First-principles data

## a single N adatom on bare NiSi(010), in the setting Pnma, whose b is the shortest axis
r²SCAN+rVV10 results
remark: this method missed its lab check on barriers; a lower route may have been missed; probably depends on the cell's size; the thin slab distorts; the surface is metastable, as it has a lower form
hopping diffusion barrier in the second easiest direction: 2.325 eV